Simulation summary

HSE06 on r2SCAN geometries predicts that a Zn atom (bonded to 5 O; to 6 O without the defect; 3.83 Å from the defect) at an O vacancy holding one H (charge +1; as H on metal; the missing O was bonded to 2 Ga and 2 Zn; nearest metals Ga at 2.2 Å, Zn at 2.4 Å, Ga at 2.4 Å, Zn at 2.6 Å and Ga at 3.5 Å) in amorphous gallium-zinc oxide (2:1 Ga:Zn) (remark: such values missed their lab check; a learned potential made the glass) has a quadrupole coupling C_Q of ⁶⁷Zn of 20.4 MHz.

HSE06 on r2SCAN geometries predicts that a Zn atom (bonded to 4 O at 1.91 to 1.98 Å) in amorphous indium gallium zinc oxide with an atomic ratio of In:Ga:Zn = 1:4:1 (non-defective cell, melt-quench realization 7) (remark: such values missed their lab check; a learned potential made the glass) has a quadrupole coupling C_Q of ⁶⁷Zn of 17.3 MHz.

HSE06 on r2SCAN geometries gives a Zn atom (bonded to 4 O; 3.98 Å from the defect) at interstitial H (charge +1; as a hydroxyl; nearest metals Zn at 2.3 Å, Ga at 2.4 Å, Zn at 2.5 Å, Ga at 2.6 Å and Zn at 3.1 Å) in amorphous In-Ga-Zn oxide (In:Ga:Zn = 1:1:4) (remark: such values missed their lab check; a learned potential made the glass; includes a lasting rearrangement of the glass) a quadrupole coupling C_Q of ⁶⁷Zn of 14.5 MHz.

HSE06 on r2SCAN geometries gives a Zn atom (bonded to 4 O; 3.99 Å from the defect) at an O vacancy holding one H (charge -1; as H on metal; the missing O was bonded to 1 In and 2 Zn; nearest metals Zn at 1.2 Å, In at 1.8 Å, Zn at 2.0 Å, Zn at 3.2 Å and Zn at 3.3 Å) in amorphous In-Ga-Zn oxide (In:Ga:Zn = 2:1:3) (remark: such values missed their lab check; a learned potential made the glass; it may ionize in a larger cell; metals trap two of the electrons, and in HSE06 such forms are almost never as stable as charge +1) a quadrupole coupling C_Q of ⁶⁷Zn of 31.6 MHz.